Calculated properties

bare tetragonal SrTiO3(001), TiO2-ended, ordered monolayer of the phosphonic acid C4H11O3P (R-PO(OH)2 → RPO3H* + H*, R = butyl, H* on a surface anion), 4.95 molecules per nm², 3 per cell by BEEF-vdW on rev-vdW-DF2 geometries (remark: not checked against measurements; a proton has passed between the heads, so the equation gives their average form) → energy change per molecule on reaction of the gas with the uncoated surface (negative if energy is released) -2.09 eV
gaseous Ni(MeCp)F, name: fluoro(methylcyclopentadienyl)nickel by binary-encounter-Bethe (BEB) theory on G0W0 levels//ωB97X-D3(BJ) (remark: not checked against measurements) → total electron-impact ionization cross section at 10 eV 0.176 Å², total electron-impact ionization cross section at 12 eV 0.712 Å², total electron-impact ionization cross section at 15 eV 2.13 Å², total electron-impact ionization cross section at 20 eV 5.60 Å², total electron-impact ionization cross section at 30 eV 11.1 Å², total electron-impact ionization cross section at 50 eV 16.3 Å²
indium gallium oxide (amorphous, 1 In per 5 Ga), O atom (bonded to 1 In and 2 Ga; 3.83 Å from the defect) at an O vacancy (charge 0; the missing O was bonded to 3 Ga; nearest metals Ga at 1.9 Å, Ga at 2.2 Å, Ga at 2.4 Å, Ga at 2.6 Å and Ga at 3.9 Å) by LAK on r²SCAN geometries (remark: such values missed their lab check; a learned potential made the glass) → ¹⁷O QCC (C_Q) 4.47 MHz
pristine monoclinic HfO2(001), surface Hf atom (bonded to 6 O; 0.9 Å below the adsorbate-free surface's top heavy atom) beside reacted Cl2 (split into Cl (on Hf) and Cl (on O)), coverage = 0.95/nm2 by PBEsol ΔSCF on r²SCAN+rVV10 geometries (remark: its lab check passed, but had no case like this; the surface is metastable, as it has a lower form; its calibration, in a metal, may not carry over; other products may be lower; less sure for a transition metal in a compound) → Hf 4f7/2 core ionization energy (relative to the vacuum level of the surface with no adsorbate, calibrated using one experimental peak) 21.68 eV
amorphous In-Ga oxide (In:Ga = 1:1), In atom (bonded to 6 O; 3.50 Å from the defect) at interstitial H (charge -1; as H on metal; nearest metals Ga at 1.7 Å, In at 1.9 Å, Ga at 2.9 Å, Ga at 3.0 Å and In at 3.5 Å) by HSE06 on r²SCAN geometries (remark: such values missed their lab check, which had only other elements; a learned potential made the glass; usually not the lowest form at this charge) → ¹¹⁵In quadrupolar coupling constant C_Q -295 MHz
a-In–Ga–Zn–O with cation ratio In:Ga:Zn = 3:1:1, O atom (bonded to 2 In and 2 Zn; 3.81 Å from the defect) at interstitial H (charge +1; as a hydroxyl; nearest metals In at 2.4 Å, Zn at 2.6 Å, In at 2.6 Å, In at 2.9 Å and Ga at 3.0 Å) by LAK on r²SCAN geometries (remark: such values missed their lab check; a learned potential made the glass) → ¹⁷O QCC (C_Q) 3.02 MHz
cubic Cu [Fm-3m], (111) cleavage through a layer of substitutional Bi on Cu sites, Bi areal density 6.03 nm⁻², i.e. 1 per 3 in-plane primitive cells, uncharged cell, interlayer spacing 2.06 Å at the cut by r²SCAN+rVV10 on r²SCAN geometries (remark: not checked against measurements; the guests by themselves already part the crystal) → rigid ΔW_sep per Bi atom (doped minus pure crystal) -2.33 eV, rigid-block cohesive strength estimated at the separation of maximum traction in r2SCAN 7.69 GPa, relative change in cohesive strength vs. the pure crystal (estimated at the r2SCAN peak-stress separation) -68.0 %
gaseous BH2(NiPr2), name: (diisopropylamino)borane by CCSD(T)//ωB97X-D3(BJ) (remark: not checked against measurements) → adiabatic IE 8.72 eV
SiH3SiH2 adsorbed on Ni-terminated δ-Ni2Si(100) (axes b < a < c) precovered with 22.9 Ni per nm², 1.05 nm² cell by optB88-vdW//rev-vdW-DF2 (remark: the same calculation in rev-vdW-DF2 missed its lab check on clean surfaces; a pose with a barely broken bond is lower; an adsorbed state may be short-lived; a bond is so stretched that an adsorbate may be little more than its pieces) → coverage-induced change in adsorption energy from the clean surface (positive if weaker) -0.19 eV
cubic BAs [F-43m], [100] tensile test at a constant confining pressure of 8 GPa, other stresses relaxed, stress and strain measured from the hydrostatically compressed state by r²SCAN → minimum eigenvalue of the acoustic tensor at 27.5% tensile strain 7.8 GPa
Si(100)-(2×1), with one NH2 and one H on each dimer, and every NH2 on the same side of the row, O atom (in CH2O2; bonded to C, and to Si of the surface) of reacted HCOOH (inserted into a surface Si-Si bond), coverage 0.85 per nm² by HSE06 ΔSCF on r²SCAN+rVV10 geometries (remark: not checked against measurements; other products may be lower) → O 1s binding energy shift relative to O bonded to C in gas-phase HCOOH -2.99 eV
stibnite Sb2S3 [Pnma], Ga on Sb's site, on the 4c site with 5 S neighbours at a mean 2.70 Å by HSE → shortest Ga–S bond length, q = 0 2.26 Å, off-center displacement of Ga (charge state 0) 0.66 Å, shortest Ga–S bond length, q = -2 2.69 Å, off-center displacement of Ga (charge state -2) 0.32 Å